Simulation summary

tetragonal BeSiN2 [P-4m2, No. 115], temperature: 300, grain: 20 by DFT (r2SCAN) → κL,c(300 K) from DFT (r2SCAN) + phonon BTE 173.15 W/(m·K)
Al7BN8 [P3m1] by DFT (r2SCAN) → bulk modulus 222 GPa
orthorhombic LaIrSb3(201) surface [Pbcm, No. 57] by DFT (r2SCAN) → electron work function 4.1 eV
rhombohedral CaZrN2 [R-3m, No. 166] by DFT (r2SCAN) → mean atomic volume 13 Å3/atom